Simulation summary

Calculations on NaBeF3 (R-3c) with r2SCAN+rVV10 yield a density of 2.49 g/cm³ and a cohesive energy of 4.81 eV/atom. With DFT-r2SCAN, we obtain for BaN2Si (Cccm) a net moment of 0.00 μB/atom. Calculations on F6Pb2Sn (Cmcm) with r2SCAN+rVV10 yield a static permittivity of 19.6. Calculations on In2SSe2 (Cc) (start: r²SCAN) with derived from G0W0 from r2SCAN yield a calculated mismatch between the G0W0 gap and 2.3 eV of 0.10 eV. With r2SCAN, for the best-conducting or the mean polarisation, we obtain for Ge2Li3MgPd2 (R3m) an energy of the lowest plasmon for the best-conducting or the mean polarisation of 2.55 eV. Calculations on CsSn5 (P6/mmm) with r2SCAN+rVV10 yield a density of 6.09 g/cm³, an energy above competing phases of 120 meV/atom, a cohesive energy of 3.12 eV/atom and a states at Fermi level of 0.47 per eV per atom. With DFT-r2SCAN, we obtain for As2Ba4Ge3Li3 (Pmm2) a density of 4.69 g/cm³, an energy above competing phases of 68 meV/atom, a cohesive energy of 3.38 eV/atom and a states at Fermi level of 0.23 per eV per atom. Calculations on Ba2Ge3Sr3 (I4cm) with DFT-r2SCAN yield a density of 4.47 g/cm³, an energy above competing phases of 26 meV/atom, a cohesive energy of 3.29 eV/atom and a states at Fermi level of 0.12 per eV per atom. Calculations on CaP4Rh2 (I4/mmm) with a learned potential, which relaxed it where DFT didn't yield a volume, as a learned potential alone relaxes it of 17.77 Å³ per atom, a formation energy, as a learned potential alone relaxes it of -0.689 eV per atom and an energy above rivals, as a learned potential alone relaxes it of 188 meV per atom. Calculations on CO6Po2 (Cmc21) with r2SCAN+rVV10 yield a calculated band gap of 3.37 eV. Calculations on rhombohedral As2Te3 with r2SCAN+D4 yield an energy of formation of 0.02 eV/atom. In experiments on As2Te3 (C2/m), the formation enthalpy is -38 kJ/mol. With r2SCAN+rVV10, we obtain for AcGa2 (P6/mmm) an energy of formation of -0.77 eV/atom. With DFT-r2SCAN, we obtain for Ba3GeO9Ti2 (Cm) a net moment of 0.00 μB/atom. Calculations on Sc2TcZn3 (R-3m) with DFT-r2SCAN yield a net moment of 0.00 μB/atom. With DFT-PBEsol, we obtain for CaMg3B4 (P-6m2) an energy of formation of -0.12 eV/atom. Calculations on ThPd5 (P-62m) with DFT-r2SCAN yield an energy of formation of -0.69 eV/atom. Calculations on Ba2MgMoN4 (P3121) with a learned potential, on a structure that the potential relaxed and DFT didn't yield a volume by a learned potential, on a structure that it relaxed and DFT didn't of 18.17 Å³ per atom, a formation energy by a learned potential, on a structure that it relaxed and DFT didn't of -0.930 eV per atom and an energy above rivals by a learned potential, on a structure that it relaxed and DFT didn't of -14 meV per atom. With DFT-PBEsol, we obtain for Ba2Nb2O7 (Ima2) (remark: without LO-TO splitting) a top optical phonon of 822 cm-1. With DFT-r2SCAN, we obtain for Al3ClGe3O12Tl4 (P63) a net moment of 0.00 μB/atom. With r2SCAN+rVV10, we obtain for Ra3SSe3Sn (R3m) a net moment of 0.00 μB/atom. With DFT-r2SCAN, we obtain for Ba3Li5Zn4 (P3m1) an energy of formation of -0.10 eV/atom. With DFT-r2SCAN, we obtain for Pb8Rb6Tl (R-3) a volume of 46.2 Å³/atom. With r2SCAN+rVV10, we obtain for Al2Ca3F14Na2 (I213) a static permittivity of 6.6. With linear response in PBEsol, we obtain for Ga2Ge2Li (P3m1) an electron-phonon coupling λ of 0.51.